r2SCAN predicts that Ni3MgP2 (C2/m, no. 12) has a reflectance at 450 nm of 46 %, a reflectance at 550 nm of 49 %, a reflectance at 633 nm of 52 % and a reflectance at 650 nm of 53 %.
r²SCAN+rVV10 predicts that TlSr2N (Cmcm, no. 63) has an imaginary part of the interband dielectric function at 3 eV of 8.0 and an imaginary part of the interband dielectric function at 5 eV of 3.2.
r2SCAN predicts that MgHfIr2 (P4/mmm) has a formation energy per atom of -0.87 eV atom⁻¹.
r2SCAN predicts that AlAuTa2 (Pmmm, no. 47) has a first-neighbor distance r(Ta–Ta) of 2.70 Å and a first-neighbor distance r(Au–Al) of 2.78 Å.
r2SCAN predicts that orthorhombic TaLaO4 has a C44 of 58.3 GPa, a C55 of 105 GPa and a C66 of 57.9 GPa.
r2SCAN predicts that the 121Sb Mössbauer spectrum of Ba4NaSb3O12 (Im-3m, no. 229) has a chemical isomer shift of antimony with respect to InSb of 6.97 mm/s, a quadrupole coupling eQV_zz at the Sb site of 14.46 mm/s, a Vzz(Sb) of -33.0 ×10²¹ V/m² and a ηQ(Sb) of 0.00.
r2SCAN gives ZnPt9Zr2 (P4/mmm, no. 123) an unsigned quadrupole coupling constant (QCC) of Zn of 1.28 MHz and a frequency of the uppermost Zn NQR line of 0.384 MHz.
r²SCAN+U gives FeGeSbO6 (P-31c, no. 163) a shear modulus μ of 104 GPa, an elastic modulus of 264 GPa, a Poisson's ratio ν of 0.28, a ρ_calc of 6.09 g/cm3, a hydrostatic bulk modulus of 191 GPa and a universal elastic anisotropy index of 0.15.
r²SCAN+rVV10 gives IrTl2Br2Cl4 (C2/m, no. 12) a first-neighbor distance r(Ir–Cl) of 2.32 Å, a first-neighbor distance r(Ir–Br) of 2.46 Å and a first-neighbor distance r(Tl–Cl) of 3.35 Å.
r2SCAN gives Au3ScLa2Ge4 (P-4m2, no. 115) an unscreened free-electron (Drude) plasma energy of 2.58 eV, a smallest principal Drude plasma energy ħω_p of 1.06 eV, a lowest-energy plasmon of 13.22 eV, a solar absorptance at zero transmittance of 46 %, a visible transmittance T_vis at a film thickness of 10 nm of 21 % and an energy width ΔE of the hyperbolic window of 0.00 eV.
r2SCAN gives Ga2InPt9 (P4/mmm, no. 123) a σ_abs/V for a small spherical nanoparticle in water at λ = 400–700 nm of 10 μm²/μm³ and a σ_abs/V for a small spherical nanoparticle in water at λ = 700–1350 nm of 3.4 μm²/μm³.
r2SCAN gives Zr2RhZn16 (R3m) a C11 of 202 GPa, a C12 of 80.0 GPa, a C13 of 69.7 GPa, a C33 of 199 GPa, a C44 of 59.1 GPa and a C14 of -4.9 GPa.